crystal; case; theory; remark; N(E) within ~0.2 eV of EF [states/eV per atom]
MgY2Au; (110) film, about 8 Å thick, with Pd for the outermost Au; v2-sregTM; doubtful; 1.072